{"compound": "Cmcm Nb2B3(010) on R-3m RbTmO2(10-14)", "method": "r2SCAN+rVV10", "shortest distance across the interface [Å]": 2.09, "interface dipole [eV]": 3.76}